triclinic BiAs3O6 [P-1, No. 2]
functional: DFT (r2SCAN)
G: 14 GPa
modulus of elasticity: 35 GPa

Cs2BaSn2O6 [I4/mmm]
functional: DFT (r2SCAN)
G: 28 GPa
modulus of elasticity: 72 GPa

monoclinic CaO2 (calcium peroxide) [C2/c, No. 15]
functional: r2SCAN+rVV10
G: 48 GPa
modulus of elasticity: 124 GPa

tetragonal WGe2 (tungsten digermanide) [I4/mmm, No. 139]
functional: DFT (r2SCAN)
G: 154 GPa
modulus of elasticity: 365 GPa

orthorhombic TaSe2 (tantalum diselenide) [Pmma, No. 51]
functional: r2SCAN+D4
G: 18 GPa
modulus of elasticity: 44 GPa

hexagonal Na2P [P-6m2, No. 187]
functional: DFT (r2SCAN)
G: 18 GPa
modulus of elasticity: 44 GPa

hexagonal Cu3Ti4TaO12 [P6_3/mcm, No. 193]
functional: DFT (r2SCAN)
G: 57 GPa
modulus of elasticity: 148 GPa

orthorhombic Y3AlO6 [Cmc2_1, No. 36]
functional: DFT (r2SCAN)
G: 71 GPa
modulus of elasticity: 184 GPa

rhombohedral CoNi4Cu11 [R-3m, No. 166]
functional: DFT (r2SCAN)
G: 70 GPa
modulus of elasticity: 187 GPa

TaNbC [P3m1]
functional: DFT (r2SCAN)
G: 129 GPa
modulus of elasticity: 330 GPa

orthorhombic Mg2HfNi [Cmcm, No. 63]
functional: DFT (r2SCAN)
G: 36 GPa
modulus of elasticity: 91 GPa

rhombohedral Li3Ga4AsTe6 [R3, No. 146]
functional: DFT (r2SCAN)
G: 18 GPa
modulus of elasticity: 47 GPa

cubic Ba2HfOsO6 [Fm-3m, No. 225]
functional: DFT (r2SCAN)
G: 92 GPa
modulus of elasticity: 238 GPa

triclinic Zn8FeGa3O9N3 [P1, No. 1]
functional: DFT (r2SCAN)
G: 50 GPa
modulus of elasticity: 135 GPa

orthorhombic TiB3O6 [Pnma, No. 62]
functional: DFT (r2SCAN)
G: 25 GPa
modulus of elasticity: 62 GPa

hexagonal AlHf3N2 [P6_3/mmc, No. 194]
functional: DFT (r2SCAN)
G: 140 GPa
modulus of elasticity: 339 GPa

half-Heusler TiRhSn
functional: DFT (r2SCAN)
G: 34 GPa
modulus of elasticity: 95 GPa

triclinic Mn17O4(AsO6)2(AsO4)4 [P-1, No. 2]
functional: r2SCAN+U
G: 51 GPa
modulus of elasticity: 134 GPa

pyrochlore Gd2Mn2O7
functional: DFT (r2SCAN)
G: 115 GPa
modulus of elasticity: 290 GPa

orthorhombic NiGe2 (nickel digermanide) [Cmcm, No. 63]
functional: DFT (r2SCAN)
G: 27 GPa
modulus of elasticity: 74 GPa

Mn2(TeO3)3 [P212121]
functional: DFT (r2SCAN)
G: 33 GPa
modulus of elasticity: 85 GPa

TiCoPo [F-43m]
functional: DFT (r2SCAN)
G: 39 GPa
modulus of elasticity: 103 GPa

trigonal KTi17Ta3C14O10 [P-3m1, No. 164]
functional: DFT (r2SCAN)
G: 59 GPa
modulus of elasticity: 149 GPa

monoclinic AsTe2 [C2, No. 5]
functional: r2SCAN+D4
G: 8 GPa
modulus of elasticity: 20 GPa

tetragonal Ti3Ge [I4/mmm, No. 139]
functional: DFT (r2SCAN)
G: 67 GPa
modulus of elasticity: 170 GPa

tetragonal VO(AsO4) (vanadyl arsenate) [P4/n, No. 85]
functional: r2SCAN+D4
G: 43 GPa
modulus of elasticity: 100 GPa

tetragonal YFe11Si [P4/nmm, No. 129]
functional: DFT (PBEsol)
G: 87 GPa
modulus of elasticity: 219 GPa

LaBi8Fe7(BO3)16 [P-1]
functional: r2SCAN+U
G: 60 GPa
modulus of elasticity: 156 GPa

orthorhombic ThZr2Ge2N [Pmmn, No. 59]
functional: DFT (r2SCAN)
G: 85 GPa
modulus of elasticity: 213 GPa

Mo6Os7Ir2N3 [Cm]
functional: DFT (r2SCAN)
G: 213 GPa
modulus of elasticity: 539 GPa

SrHo2Te4 [R-3m]
functional: r2SCAN+rVV10
G: 17 GPa
modulus of elasticity: 42 GPa

orthorhombic Ca2Pd5Ga4 [Fmmm, No. 69]
functional: DFT (r2SCAN)
G: 35 GPa
modulus of elasticity: 95 GPa